Simulation summary

1. bare Ru(0001), reaction HfCl4 → HfCl3* + Cl* at a full inhibitor layer of ethanol (bound by EtOH → C2H5O* + ½ H2; 5.7 per nm²), 1.57 nm² cell: rev-vdW-DF2//r2SCAN+rVV10 (remark: not checked against measurements; a higher saddle may lie on the way; from a constrained structure, not a true saddle; the inhibitors move aside, over an unknown barrier; the top may be a constrained point on the way into the layer) ΔE_TS (vs. separated reactants) 0.29 eV, inhibitor-induced shift in transition-state energy (inhibited minus uninhibited surface, each at its best site) 2.61 eV
2. a-MoO3 with 4.1 OH/nm² (Mo native oxide model), reaction MoCl5 → MoCl4* + Cl* at a full inhibitor layer of aniline (bound by aniline + OH* → C6H6N* + H2O; 2.7 per nm²), less one molecule per cell,, surface cell area 1.46 nm²: HSE06-D3(BJ)//r2SCAN+rVV10 (remark: not checked against measurements; a structure isn't fully relaxed; from a constrained structure, not a true saddle; one patch of a glass that a learned potential made) ΔE_TS (vs. separated reactants) -0.81 eV, reaction barrier from the adsorbed state 1.07 eV, inhibitor-induced shift in transition-state energy (inhibited minus uninhibited surface, each at its best site) -0.39 eV
3. bare W(110), reaction Hf(NMe2)4 → C8H23HfN4* + H* (by C-H scission; Hf(NMe2)4 = tetrakis(dimethylamido)hafnium) at a full inhibitor layer of hexafluoroacetylacetone (enol) (bound by Hhfac → C5HO2F6* + ½ H2; 2.0 per nm²), less one molecule per cell,, 1.48 nm² cell: rev-vdW-DF2//r2SCAN+rVV10 (remark: not checked against measurements) ΔE_TS (vs. separated reactants) -0.62 eV, reaction barrier from the adsorbed state 0.55 eV, inhibitor-induced shift in transition-state energy (inhibited minus uninhibited surface, each at its best site) 2.42 eV, reaction energy with the products still adsorbed, referenced to the separated reactants -2.28 eV
4. bare Mo(110), reaction Ru(EtCp)2 → Ru(EtCp)* + EtCp* (Ru(EtCp)2 = bis(ethylcyclopentadienyl)ruthenium) at a full inhibitor layer of butanethiol (bound by BuSH → C4H9S* + ½ H2; 5.9 per nm²), 1.54 nm² cell: r2SCAN+rVV10 (remark: not checked against measurements; from a constrained structure, not a true saddle; the inhibitors move aside, over an unknown barrier) ΔE_TS (vs. separated reactants) 7.73 eV, reaction barrier from the adsorbed state 8.25 eV, inhibitor-induced shift in transition-state energy (inhibited minus uninhibited surface, each at its best site) 10.21 eV
5. monoclinic ZrO2(-111), hydroxylated (4.5 bridging OH per nm²), reaction [C4H8O]H* + MoO2Cl2 → [C4H8O]MoOCl2(OH)* at a full inhibitor layer of butanal (bound by butanal + H* → C4H9O*; 3.0 per nm²), less one molecule per cell,, surface cell area 1.33 nm²: HSE06-D3(BJ)//r2SCAN+rVV10 (remark: not checked against measurements) ΔE_TS (vs. separated reactants) -0.03 eV, reaction barrier from the adsorbed state 2.48 eV, reaction energy with the products still adsorbed, referenced to the separated reactants -0.11 eV
6. regular-density glassy SiO2 (structure created by bond switching), reaction Si-O + H2O → Si-OH + H-O of one molecule with one Si-O bond, representative scissile bond of 1.62 Å, attacked Si center 4-fold coordinated by O, departing O 2-fold by Si with a bond angle of 157°: r2SCAN+rVV10 (remark: barely checked against measurements; the glass is a bond-switching model; probably about 0.2 eV too low, to judge by coupled cluster on molecules) transition-state energy relative to the gas-phase molecule and pristine glass 1.57 eV, activation energy relative to the molecule's lowest-energy state next to the bond 1.99 eV
7. amorphous Si3N4 surface with 4.3 F/nm² and 4.3 NH/nm², etch step (*N)2SiF2 + HF(g) + NH3(g) → (*N)SiF3 + *NH + NH3(g) (HF breaking the Si-N back bond, with NH3 as the proton's relay; once the site has reacted with 1 HF), Si site, starting coordination 2 F (1.58, 1.58 Å) + 2 N (1.72, 1.74 Å), rupture of the 1.72 Å bond, lateral cell area 1.16 nm²: r2SCAN+rVV10 (remark: this method missed its lab check on barriers; a higher saddle may lie on the way; its edge-sharing tetrahedra may be unusually reactive; one patch of a glass that a learned potential made; one site of one small amorphous model; the surface is metastable, as it has a lower form) transition state energy E_TS referenced to the free reactants -0.56 eV, reverse barrier from the adsorbed products 0.97 eV
8. clean (0001) surface of cobalt, reaction Ru(EtCp)2 → C14H17Ru* + H* (by C-H scission; Ru(EtCp)2 = bis(ethylcyclopentadienyl)ruthenium) at a full inhibitor layer of (dimethylamino)trimethylsilane (bound by SiMe3(NMe2) → SiC5H14N* + ½ H2; 2.0 per nm²), surface cell area 1.47 nm²: rev-vdW-DF2//r2SCAN+rVV10 (remark: not checked against measurements; the inhibitors move aside, over an unknown barrier) ΔE_TS (vs. separated reactants) 0.27 eV, reaction barrier from the adsorbed state 1.06 eV, inhibitor-induced shift in transition-state energy (inhibited minus uninhibited surface, each at its best site) 0.65 eV, reaction energy with the products still adsorbed, referenced to the separated reactants -0.13 eV
9. Si(100)-(2×1), with one H on each dimer atom, reaction Si-H* + HfCl4 → Si-Cl* + HfHCl3 at a full inhibitor layer of butylphosphonic acid (bound by BuPO3H2 + H* → PC4H10O3* + H2; 5.1 per nm²), less one molecule per cell,, 1.18 nm² cell: r2SCAN+rVV10 (remark: not checked against measurements) ΔE_TS (vs. separated reactants) 0.70 eV, reaction barrier from the adsorbed state 1.77 eV, inhibitor-induced shift in transition-state energy (inhibited minus uninhibited surface, each at its best site) -0.01 eV, reaction energy with the products still adsorbed, referenced to the separated reactants 0.35 eV, reaction energy including product desorption, relative to the separated reactants 1.27 eV
10. amorphous Al2O3 with 7.2 OH per nm², reaction [C2F3O2]* + MoO2Cl2 → Cl* + [C2F3O2]MoO2Cl* at a full inhibitor layer of CF3COOH (bound by CF3COOH + OH* → C2O2F3* + H2O; 3.6 per nm²), 1.11 nm² cell: r2SCAN+rVV10 (remark: not checked against measurements; one patch of a glass that a learned potential made; the slab has a lower form) ΔE_TS (vs. separated reactants) 0.67 eV, reaction barrier from the adsorbed state 1.46 eV
11. clean TiN(100), reaction [C5H4N]* + Hf(NMe2)4 → NMe2* + [C5H4N]Hf(NMe2)3* (Hf(NMe2)4 = tetrakis(dimethylamido)hafnium) at a full inhibitor layer of pyridine (bound by pyridine → C5H4N* + ½ H2; 4.5 per nm²), less one molecule per cell,, surface cell area 1.78 nm²: rev-vdW-DF2//r2SCAN+rVV10 (remark: not checked against measurements; from a constrained structure, not a true saddle) ΔE_TS (vs. separated reactants) 2.92 eV
12. amorphous SiBCN (hydrogen content 8 at.%, cell composition Si28B24N54C8H10), reaction B-N + H2O → B-OH + H-N of one molecule with one B-N bond, attack on B bonded to 2 N and 1 C at one representative 1.51 Å bond, displacing N bonded to 1 B and 2 Si at 124° and 140° to the breaking bond: PBE0-D3(BJ) on r2SCAN+rVV10 geometries (remark: barely checked against measurements; the glass is a bond-switching model; this glass's gap and easiest reactions may be those of defects; probably about 0.2 eV too low, to judge by coupled cluster on molecules) transition-state energy relative to the gas-phase molecule and pristine glass 0.89 eV, activation energy relative to the molecule's lowest-energy state next to the bond 1.39 eV
13. amorphous HfO2 surface with an OH density of 6.7 nm⁻², reaction [C5H7O2]* + Hf(NMe2)4 → NMe2* + [C5H7O2]Hf(NMe2)3* (Hf(NMe2)4 = tetrakis(dimethylamido)hafnium) at a full inhibitor layer of acetylacetone (enol) (bound by Hacac + OH* → C5H7O2* + H2O; 3.3 per nm²), less one molecule per cell,, surface cell area 1.19 nm²: ωB97M-V//r2SCAN+rVV10 (remark: not checked against measurements; from a constrained structure, not a true saddle; one patch of a glass that a learned potential made; the constraint may raise the top) ΔE_TS (vs. separated reactants) 0.98 eV, reaction barrier from the adsorbed state 1.84 eV
14. clean (111) surface of copper, reaction HfCp(NMe2)3 → C11H22HfN3* + H* (by C-H scission; HfCp(NMe2)3 = (cyclopentadienyl)tris(dimethylamido)hafnium) at a full inhibitor layer of 3-hexyne (bound by hexyne → C6H9* + ½ H2; 2.7 per nm²), less one molecule per cell,, surface cell area 1.48 nm²: optB88-vdW//r2SCAN+rVV10 (remark: not checked against measurements; an unconfirmed saddle; the inhibitors move aside, over an unknown barrier) ΔE_TS (vs. separated reactants) 0.01 eV, reaction barrier from the adsorbed state 1.19 eV, inhibitor-induced shift in transition-state energy (inhibited minus uninhibited surface, each at its best site) 0.55 eV
15. amorphous Ta2O5 surface with an OH density of 4.7 nm⁻², reaction O-H* + Hf(NMe2)4 → O-Hf(NMe2)3* + HNMe2 (Hf(NMe2)4 = tetrakis(dimethylamido)hafnium) at a full inhibitor layer of acetylacetone (enol) (bound by Hacac + OH* → C5H7O2* + H2O; 3.1 per nm²), surface cell area 1.27 nm²: HSE06-D3(BJ)//r2SCAN+rVV10 (remark: not checked against measurements; from a constrained structure, not a true saddle; one patch of a glass that a learned potential made; the slab has a lower form) ΔE_TS (vs. separated reactants) -0.31 eV, reaction barrier from the adsorbed state 0.58 eV
16. Si32C16O48H32 supercell representing OSG (SiCOH) with one CH2 bridge per three oxygen bridges, reaction Si-C + NH3 → Si-NH2 + H-C of one molecule with one Si-C bond, one bond chosen as representative, 1.85 Å long, coordination 2 O + 2 C at the attacked Si and 2 H + 2 Si at the leaving C, angles to the bond at that C 110°, 110°, 111°: rev-vdW-DF2 on r2SCAN+rVV10 geometries (remark: barely checked against measurements; the glass is a bond-switching model; probably about 0.2 eV too low, to judge by coupled cluster on molecules) transition-state energy relative to the gas-phase molecule and pristine glass 2.21 eV, activation energy relative to the molecule's lowest-energy state next to the bond 2.71 eV
17. Si42C10O64 model of amorphous silicon oxycarbide containing 9 at.% carbon and no hydrogen, reaction Si-O + H2O → Si-OH + H-O of one molecule with one Si-O bond, for cleavage of one 1.67 Å bond selected for a low transition-state energy, where the attacked Si has 4 O neighbors and the departing O has 2 Si neighbors, with an Si–O–Si angle of 133°: PBE0-D3(BJ) on r2SCAN+rVV10 geometries (remark: barely checked against measurements; the glass is a bond-switching model; probably about 0.2 eV too low, to judge by coupled cluster on molecules) transition-state energy relative to the gas-phase molecule and pristine glass -0.12 eV